Computed values

hydroxylated α-Al2O3(1-102), with 4.1 terminal OH and 4.1 bridging OH per nm², after adsorbing 3.3 HCl per nm², 1.22 nm^2 surface supercell | r2SCAN+rVV10 (remark: the starting surface has a lower form) | mean Bader charge (added H bonded to 1 O): 0.61 e | mean H-O bond length (added H bonded to 1 O): 0.976 Å
2.7 nm⁻² HCl adsorbed on β-Si<sub>3</sub>N<sub>4</sub>(0001) with 6.0 nm⁻² OH and 6.0 nm⁻² NH, 1.50 nm^2 surface supercell | r2SCAN+rVV10 (remark: a rebuilt layer, which a real surface needn't reach; the starting surface has a lower form) | mean Bader charge (added Cl bonded to 1 Si): -0.79 e | mean Cl-Si bond length (added Cl bonded to 1 Si): 2.047 Å
initially unpassivated silver (111) surface with bromine adsorbed to an areal density of 4.6 atoms/nm², 0.86 nm^2 surface supercell | r2SCAN+rVV10 | mean Bader charge (added Br bonded to 3 Ag, in an fcc hollow): -0.43 e | mean Br-Ag bond length (added Br bonded to 3 Ag, in an fcc hollow): 2.730 Å
initially unpassivated iridium (100) surface with sulfur adsorbed to an areal density of 10.2 atoms/nm², 1.18 nm^2 surface supercell | r2SCAN+rVV10 | mean Bader charge (added S bonded to 4 Ir): -0.21 e | mean S-Ir bond length (added S bonded to 4 Ir): 2.369 Å
4H-SiC(000-1), with one H on each top C atom, after adsorbing 6.1 O per nm², 0.98 nm² cell | r2SCAN+rVV10 (remark: a rebuilt layer, which a real surface needn't reach; on the hexagonally stacked one of this polytype's two terraces; this coverage is unstable against its neighbours, or a lower structure was missed) | mean Bader charge (added O bonded to 1 C and 1 Si): -1.40 e | mean O-Si bond length (added O bonded to 1 C and 1 Si): 1.645 Å | mean O-C bond length (added O bonded to 1 C and 1 Si): 1.436 Å
initially bare W(100), after adsorbing 5.0 F per nm², 0.80 nm² cell | r2SCAN+rVV10 (remark: r2SCAN+rVV10's magnetism here may be an artefact) | mean Bader charge (added F bonded to 1 W): -0.65 e | mean F-W bond length (added F bonded to 1 W): 1.872 Å
initially unpassivated niobium (110) surface with iodine adsorbed to an areal density of 6.5 atoms/nm², 0.92 nm^2 surface supercell | r2SCAN+rVV10 | mean Bader charge (added I bonded to 3 Nb): -0.55 e | mean I-Nb bond length (added I bonded to 3 Nb): 2.895 Å
F-substituted hexagonal La<sub>2</sub>O<sub>3</sub>(0001), initially bare, with 0.8 O per nm² each swapped for 2 F, 1.20 nm^2 surface supercell | r2SCAN+rVV10 | mean Bader charge (added F bonded to 3 La): -0.83 e | mean F-La bond length (added F bonded to 3 La): 2.540 Å
initially unpassivated gold (111) surface with chlorine adsorbed to an areal density of 13.7 atoms/nm², 0.87 nm^2 surface supercell | r2SCAN+rVV10 (remark: a rebuilt layer, which a real surface needn't reach) | mean Bader charge (added Cl bonded to 1 Au): -0.29 e | mean Cl-Au bond length (added Cl bonded to 1 Au): 2.263 Å
(111)-oriented bixbyite Y<sub>2</sub>O<sub>3</sub> fluorinated to 3.1 bridging F per nm² and then covered with 0.5 adsorbed HF per nm², 1.94 nm^2 surface supercell | r2SCAN+rVV10 | mean Bader charge (added F bonded to 4 Y, with at least one of those over 0.6 Å above it): -0.84 e | mean F-Y bond length (added F bonded to 4 Y, with at least one of those over 0.6 Å above it): 2.324 Å
initially bare rutile SnO2(110), after replacing 0.8 O per nm² by S, 1.29 nm^2 surface supercell | r2SCAN+rVV10 (remark: sensitive to the slab's thickness) | mean Bader charge (added S bonded to 2 Sn): -0.86 e | mean S-Sn bond length (added S bonded to 2 Sn): 2.408 Å
initially unpassivated rhodium (100) surface with sulfur adsorbed to an areal density of 13.9 atoms/nm², 1.15 nm^2 surface supercell | r2SCAN+rVV10 (remark: a rebuilt layer, which a real surface needn't reach; its electronic state is in doubt; r2SCAN+rVV10's magnetism here may be an artefact) | mean Bader charge (added S bonded to 4 Rh): -0.31 e | mean S-Rh bond length (added S bonded to 4 Rh): 2.291 Å